ωB97X-D3(BJ) run on gaseous Rh(CO)2⁺, singlet, cation of: dicarbonylrhodium (remark: a ground state's spin is unsure) finished: distance between the central Rh atom and a coordinating C atom = 1.856 angstrom, θ_C-Rh-C = 86 °
optB86b-vdW on r²SCAN geometries run on TiN (space group Fm-3m), Au on Ti's site (remark: not checked against measurements) finished: solution energy of Au relative to bulk Au and bulk Ti = 8.38 eV
ωB97M-V//ωB97X-D3(BJ) run on gaseous Ni(C2H4), name: (ethylene)nickel (remark: more diffuse functions might bind the anion more) finished: contribution of nickel 4s atomic orbitals to the molecular orbital holding the excess electron in the relaxed anion = 48 %, contribution of nickel 3d atomic orbitals to the molecular orbital holding the excess electron in the relaxed anion = 6 %, contribution of carbon 2p atomic orbitals to the molecular orbital holding the excess electron in the relaxed anion = 4 %, contribution from outside the free atoms' occupied shells to the extra electron's orbital in the optimised anion = 39 %, rms radius of the added electron's orbital at the anion equilibrium geometry = 2.9 angstrom
r²SCAN+rVV10 run on polar orthorhombic (Pca21) HfO2 with Al on 6.25% of the cation sites, compensating vacancies on 1.56% of the O sites and uncompensated vacancies on 1.56% of the O sites, stress-free, one quasi-random Hf30Al2O62 cell, uniform polarization reversal with the polar and spacer layers swapping roles finished: transition-state volume per cation = 32.86 Å^3, theoretical band gap (at the transition state) = 1.73 eV